Computed values

Calculations on Ga4Y5 [C2/m] with HSE yield a ΔEf of -0.69 eV per atom. Calculations on BiGa4P3 [P-43m] with PET-OMat-S+D3(BJ) (machine-learned potential) yield a ΔEf of -0.18 eV per atom. With r²SCAN, we obtain for S2Se2SnV [Pm] (remark: doubtful: it includes the strain energy of another functional's geometry) a ΔEf of -0.62 eV per atom. Calculations on Ag4Cu2Fr2S3Te [Cm] with GGA-PBEsol yield a ΔEf of -0.38 eV per atom. Calculations on La4PtSeTe2 [Imma] with GGA-PBEsol yield a ΔEf of -1.53 eV per atom. With GGA-PBEsol, we obtain for Sc5Ir4Pd [P4/mmm] a ΔEf of -1.00 eV per atom. With GGA-PBEsol, we obtain for AgHg2S4Tl [I-42m] a ΔEf of -0.18 eV per atom. With vdW-DF3-opt2, we obtain for Al2Ga3P3Sb2 [R3m] (remark: doubtful: it includes the strain energy of another functional's geometry) a ΔEf of -0.28 eV per atom. Calculations on Co6IrNi2Pt [Pm] with r²SCAN+rVV10 yield a ΔEf of 0.05 eV per atom. With MACE-MPA-0 (machine-learned potential), we obtain for CdPb4S2Te3 [Imm2] a ΔEf of -0.41 eV per atom. With MACE-MPA-0+D3(BJ) (machine-learned potential), we obtain for BaBiCuSe3 [P21/m] a ΔEf of -0.91 eV per atom. Calculations on InV2 [I4/mmm] with HSE (remark: doubtful: it includes the strain energy of another functional's geometry) yield a ΔEf of -0.04 eV per atom. With PET-OMat-S (machine-learned potential), we obtain for AlCoHfIr [F-43m] a ΔEf of -0.79 eV per atom. With GGA-PBEsol, we obtain for Mg7Zn2Al2 [C2/m] a ΔEf of -0.01 eV per atom. With PET-MAD-S 1.6+D3(BJ) (machine-learned potential), we obtain for PbBrI [Pnma] a ΔEf of -1.12 eV per atom. With PET-OMat-S (machine-learned potential), we obtain for B2Ni5Zr [Immm] a ΔEf of -0.44 eV per atom. With r²SCAN, we obtain for Mg5Pd6Sn [P2/m] a ΔEf of -0.71 eV per atom. Calculations on In2Sc3Te6 [C2/m] with r²SCAN+rVV10+SOC (remark: doubtful: it includes the strain energy of another functional's geometry) yield a ΔEf of -1.06 eV per atom. With r²SCAN, we obtain for half-Heusler GePdZr a ΔEf of -0.86 eV per atom. With HSE, we obtain for CaAg2Sn [Pmmn] (remark: doubtful: it includes the strain energy of another functional's geometry) a ΔEf of -0.34 eV per atom. Calculations on BeCl3Cs [C2/m] with r²SCAN yield a ΔEf of -1.97 eV per atom. With TM, we obtain for Br6K2Os [C2/m] (remark: doubtful: it includes the strain energy of another functional's geometry) a ΔEf of -1.06 eV per atom. Calculations on Ag3As2Ca3Sb [P-62m] with PBEsol+D3(BJ) (remark: doubtful: it includes the strain energy of another functional's geometry) yield a ΔEf of -0.80 eV per atom. With GGA-PBEsol, we obtain for As3Ca2Cu8Sb [Amm2] a ΔEf of -0.34 eV per atom.